Computed values

With rev-vdW-DF2, we obtain for lithium zirconium chloride (Li2ZrCl6) (R-3, No. 148) a lowest optical phonon at the zone centre (negative if imaginary) of 86.55 cm⁻¹.
With DFT (LDA), we obtain for MgB2GeO6 (R-3, No. 148) an energy of formation of -2.6 eV/atom.
With LC-ωPBE, we obtain for AlB2P2As (Imm2, No. 44) (+1% equibiaxial strain in (100)) a theoretical smallest direct gap of 6.009 eV.
With PET-MAD-S 1.6 (machine-learned potential), we obtain for CdPtSn (F-43m) (remark: without LO-TO splitting) a top optical phonon of 136 cm-1.